DFT results

compound	system	method	remark	result
amorphous SiO2 with 4.1 OH per nm²	band of the bend of OH bonded to Si (mixed with the Si-O stretch of OH bonded to Si; motion of the slab's own bonds; the lower in wavenumber of 2 such; one mode per cell) at the reacting site after the step O-H* + Si(nPr)(OMe)3 → O-Si(OMe)3* + C3H8, 1.5 nm² cell	r2SCAN+rVV10	not checked against measurements; one small patch, and a learned potential made the glass; the product may have lower forms	infrared intensity (per cell, field normal to the surface) 16 km/mol
amorphous InGaZnO<sub>4</sub> surface carrying 6.9 × 10¹⁴ OH/cm²	band of the W-F stretch of F bonded to W (the higher in wavenumber of 2 such; one mode per cell) at the reacting site before the step O-H* + O-WF5* → (O)2WF4* + HF (earlier: WF6 binds at O-H and loses F as HF), 1.2 nm² supercell	rev-vdW-DF2	not checked against measurements; one small patch, and a learned potential made the glass	infrared intensity (per cell, field normal to the surface) 9.6 km/mol
O1 Zn1	pair made of copper replacing zinc and hydrogen in an interstitial position, total magnetization (μB): 1 for q = +1, 0 for q = 0	DD-r2SCAN	-	mass-weighted displacement ΔQ between the charge states (+1/0) 2.88 amu^½ Å; largest displacement of an atom between the charge states (+1/0) 0.28 Å
diffusion of the interstitial B along the Σ11 (113)[1-10] symmetric tilt grain boundary in fluorite NiSi2	-	PBEsol	not checked against measurements; a path might leave an antisite behind; some host atoms leave their sites in the lowest form	migration barrier (along [1-10]) 1.27 eV; migration barrier in the easiest direction minus the bulk's 1.20 eV; migration barrier in the easiest direction minus the bulk's, plus the segregation energy -1.96 eV
Al1 N1	potassium replacing aluminum, total magnetization (μB): 1 for q = -1, 0 for q = -2	HSE06	such energies were too low in their lab check	vertical emission energy if radiative (electron capture at charge -1) 2.52 eV; vertical photoionization energy (electron release from charge -2) 4.17 eV; vertical emission energy if radiative (hole capture at charge -2) 1.42 eV; vertical photoionization energy (hole release from charge -1) 3.07 eV
gas-phase reaction ZrCl(OMe)3 → ZrCl(OMe)2 + OMe	-	a collision-limit estimate on ωB97M-V//PBE0-D3(BJ)	not checked against measurements	log10 of an upper bound on the high-pressure rate constant in s⁻¹ (200 °C) -32.5; log10 of an upper bound on the high-pressure rate constant in s⁻¹ (300 °C) -23.4; log10 of an upper bound on the high-pressure rate constant in s⁻¹ (400 °C) -17.0
splitting of the silicon model compound Si(SiH<sub>3</sub>)<sub>2</sub>(OH)-SiH<sub>3</sub> at the Si-Si bond by the OH⁻ anion in water	no additional explicit waters, 1 M etchant, associative pathway	r2SCAN-D4/SMD//B3LYP-D4	this method missed its lab check; with so few waters the separated reactants lie too high, so the etchant seems too reactive	Gibbs energy of the product complex relative to the separated reactants (25 °C) -122.9 kJ/mol
Si_W–V_Se complex in free-standing monolayer 2H-WSe<sub>2</sub>	-	dielectric-dependent range-separated hybrid r2SCAN	-	most stable charge with Fermi level in mid gap 0.00 e; highest stable charge 1 e; lowest stable charge -1 e
inward H diffusion at stepped Rh(211)	1.4 hydrogen atoms nm⁻², shallow (≤ 2.15 Å) to deeper (2.15–4.3 Å) subsurface site, each the most stable in its range, no quantum tunneling	r2SCAN+rVV10 + harmonic transition-state theory on rescaled rev-vdW-DF2 geometries and vibrations	the same calculation in rev-vdW-DF2 missed its lab check; the slab may have a lower magnetic state	log10 of the rate constant in s⁻¹ (200 °C) 6.3; log10 of the rate constant in s⁻¹ (300 °C) 7.5; log10 of the rate constant in s⁻¹ (400 °C) 8.3
Si(100)-(2×1) with one OH and one H on each dimer, all OH on the same side of the dimer row	etch step (*Si)2(*SiH)Si(OH) + HF(g) + HF(g) → (*Si)2SiF(OH) + *SiH2 + HF(g) (HF breaking the Si-Si dimer bond, with a second HF as the proton's relay), surface unit cell of 1.18 nm²	transition-state theory on rev-vdW-DF2//r2SCAN+rVV10	r2SCAN+rVV10 missed its lab check on barriers; a higher saddle may lie on the way; the surface is metastable, as it has a lower form	log10 of the rate constant of crossing the barrier in s⁻¹ (from the adsorbed state, 25 °C) -14.8; log10 of the rate constant of crossing the barrier in s⁻¹ (from the adsorbed state, 250 °C) -2.6; log10 of the rate constant of crossing the barrier in s⁻¹ (from the adsorbed state, 600 °C) 4.0
Ti substituting for one Ni atom at a depth of 1.4 Å in Al-terminated NiAl(100)	-	RPBE on rescaled rev-vdW-DF2 geometries	the same calculation in rev-vdW-DF2 missed its lab check on pure metals; metastable, as a structure with a displaced host atom lies lower	segregation energy (from the like site 4.3 Å deep, negative if this site is favored) -0.65 eV
(0001)-oriented α-Al<sub>2</sub>O<sub>3</sub> with a hydroxylated surface (15.3 bridging OH sites/nm²)	band of the bend of CH bonded to two C (the 3rd highest in wavenumber of 9 such; 2 modes per cell) at the reacting site after the step O-H* + SiPh(OMe)3 → O-SiPh(OMe)2* + MeOH, 1.4 nm² supercell	r2SCAN+rVV10	the product may have lower forms	share of the named motion in the band 77 %